Computed values

I4/mmm Bi2O2Se(101) on Fm-3m CaF2(111) | r2SCAN+rVV10 with HSE06 band edges | conduction band offset (Bi2O2Se relative to CaF2): -3.67 eV
AuKSe2 [P4/mbm], holes | HSE06 with spin–orbit coupling | Seebeck coefficient α for a doping density of 1e+18/cm³ at 900 K: 762 uV/K | Seebeck coefficient α for a doping density of 1e+19/cm³ at 900 K: 566 uV/K | Seebeck coefficient α for a doping density of 1e+20/cm³ at 900 K: 371 uV/K | Seebeck coefficient α for a doping density of 1e+21/cm³ at 900 K: 195 uV/K
IrScCa [P4/nmm] | r2SCAN meta-GGA | main component Vzz of the EFG tensor at Ir: 2.32 ×10²¹ V/m² | Ir-site field-gradient asymmetry parameter: 0.00 | magnitude of the Ir quadrupole coupling constant: 45.7 MHz | highest zero-field quadrupole resonance frequency of the Ir nuclei: 22.8 MHz
Ag5F8 [C2/m] | r2SCAN meta-GGA | magnon energy bandwidth: 309 meV
NbCuO3 [C2/m], F at the O position (F(O)), 4i site, fractional coordinates 0.32, 0, 0.98, growth regime where this defect forms most readily | r2SCAN with HSE06 band edges (remark: further charges may be stable) | formation energy with the Fermi level at midgap: 0.85 eV
MnP2S8 [P-1] | r2SCAN+rVV10 | m*e (∥ layers): 5.8 mₑ | n-type DOS effective mass: 7.1 mₑ | effective density of states at the conduction band edge at 300 K: 4.7e+20 per cm³ | energy separation to the next conduction band of the same spin: 0.41 eV | mh*: 1.8 mₑ | in-plane mh*: 1.5 mₑ
ZnCo2La [R-3m] | r2SCAN with spin–orbit coupling | zinc orbital moment m_orb for S ∥ c: -0.002 μB | Zn orbital magnetic moment (spin quantization axis along a): -0.001 μB
Au3Ag6Pd2 [P-1] | r2SCAN meta-GGA | main component Vzz of the EFG tensor at Pd: 1.31 ×10²¹ V/m² | Pd-site field-gradient asymmetry parameter: 0.52 | magnitude of the Pd quadrupole coupling constant: 20.9 MHz | highest zero-field quadrupole resonance frequency of the Pd nuclei: 5.98 MHz
Ta2FeCoRh2Zn2 [P-4m2] | r2SCAN with spin–orbit coupling | magnetic anisotropy constant K: -1.60 MJ/m³ | magnetocrystalline anisotropy (MCA): -0.55 meV per magnetic atom
Pb3Li14Rb2O14 [Immm], Sb at the Pb position (Sb(Pb)), 2c position, (x, y, z) = (0.5, 0.5, 0), growth chemical potentials minimizing the defect's E_form | r2SCAN with HSE06 band edges (remark: further charges may be stable) | formation energy with the Fermi level at midgap: 0.19 eV
AuCoNa2H6 [P-3m1], 197Au Mössbauer resonance | r2SCAN meta-GGA | nuclear quadrupole splitting of Au: -5.17 mm/s | main component Vzz of the EFG tensor at Au: -48.8 ×10²¹ V/m² | Au-site field-gradient asymmetry parameter: 0.00
AlInZnO4 [Cmcm], Mg at the In position (Mg(In)), in the growth limit that most favours this defect | r2SCAN with HSE06 band edges (remark: further charges may be stable) | defect formation energy ΔHD,q (q = 0, EF = EV): 1.26 eV